scandium niobate (No. 119), gap: HSE06, wavelength: 193, thickness: 500 by an independent-particle absorption spectrum (r2SCAN, shifted to HSE06's gap) => computed height of the onset of absorption above the band gap 0.25 eV, refractive index at 193 nm 2.76, birefringence at 193 nm 0.391
Pt6 Sb6 Y2 Zr3 (No. 8) by an independent-particle absorption spectrum (r2SCAN, shifted to HSE06's gap) => computed height of the onset of absorption above the band gap 0.48 eV, birefringence at 589 nm 0.562, refractive index at 589 nm 4.73